formula; symmetry; system; method; remark; result
SrF2(111); -; reaction Sr* + 2 F* + CO(g) → Sr vacancy + SrF2(CO)(g) at a top Sr atom (originally bonded to 7 F), 1.29 nm² cell; ωB97M-V//r2SCAN+rVV10; not checked against measurements; overall reaction energy per atom removed 6.60 eV
AlSb; F-43m; Sb on Al's site at the Sb core of the 90° Shockley partial, Burgers vector 1/6⟨112⟩, line along ⟨110⟩, glide plane (111), core structure: glide set, with the double-period reconstruction, one defect per 17.5 Å of line; HSE06 on r2SCAN geometries; "the same calculation in r2SCAN missed its lab check in Si; includes the potential of a charged line, which depends on the cell"; "defect–dislocation interaction energy at EF = Eg/2 above the VBM, attraction counted as positive, charge -2 at the core and +1 in bulk 1.41 eV; Eb to the dislocation (q = -2, Eb > 0 attractive) 3.09 eV"